First-principles data

Ge(100)-(2×1):H with one H on each dimer atom, etch step (*Ge)2GeF2 + F(g) → (*Ge)GeF3 + *Ge• (F• breaking the Ge-Ge back bond; once the site has reacted with 1 HF), in-plane supercell area: 1.28 nm2 by r2SCAN+rVV10 (remark: its electronic state is in doubt; the saddle covers only part of the step; the saddle may be that of another motion) => r(Ge-F) at the TS, bond formed 2.25 Å, Ge-Ge interatomic distance at the saddle point, a bond the reaction breaks 2.50 Å, lower bound on the imaginary-mode wavenumber of the transition state 135 1/cm
F-terminated Si0.5Ge0.5(100)-(2×1) with one F per dimer atom, etch step (*Ge)(*Si)(*SiF)GeF + HF(g) → (*Ge)(*Si)GeF2 + *SiHF (HF breaking the Ge-Si dimer bond), reactive Ge (initial bond lengths to F, Si, Si, Ge of 1.75, 2.40, 2.47, 2.44 Å), scission of the 2.47 Å bond, 1.22 nm² supercell by r2SCAN+rVV10 (remark: one random arrangement of the alloy) => Ge-F distance at the transition state (a bond that the reaction forms) 2.09 Å, Si-H distance at the transition state (a bond that the reaction forms) 2.16 Å, scissile F–H bond length in the transition structure 1.00 Å, scissile Ge–Si bond length in the transition structure 3.18 Å, lower bound for the imaginary wavenumber at the transition state 207 1/cm